Calculated properties

Within DFT-r2SCAN, hexagonal NbIr3 (No. 194) is found to have a mean density of states in a window of roughly ±0.4 eV centred on EF of 0.378 states/eV per atom.